According to r2SCAN, elemental silicon-XII has a total energy per atom referenced to the hexagonal diamond (lonsdaleite) phase of 185.4 meV/atom.

According to LDA, Ge [P43212] has a total energy per atom referenced to the hexagonal diamond (lonsdaleite) phase of 89.25 meV/atom.